(111) Ba3SeO6 surface (C2/m)
functional: DFT-r2SCAN
surface energy σ: 0.62 J m-2

O3-NaScO2
functional: DFT-r2SCAN
depth of the hole polaron level: 1.36 eV
STH binding energy: 0.36 eV
O-centered hole polaron level depth: 1.36 eV

Pb7Ti8SiO32 (Fmm2)
functional: DFT-HSE06
net magnetization: 0.00 μB/atom

CaSiO3 (P21/c)
functional: DFT-r2SCAN
K0: 99 GPa
experiment: CaSiO3 (perovskite, Pm-3m): bulk modulus 246 GPa (third-order Birch-Murnaghan fit, X-ray diffraction compression)